DFT results

compound	space group	functional	lowest ω_opt(Γ) (< 0 if imaginary) [cm⁻¹]	one-third of the trace of the high-frequency dielectric tensor	zero-frequency electronic refractive index (directional average)	extraordinary minus ordinary refractive index
hexagonal BaCaOS	P6₃mc, no. 186	r²SCAN+D3(BJ)-ATM	50.79	3.687	1.920	-0.009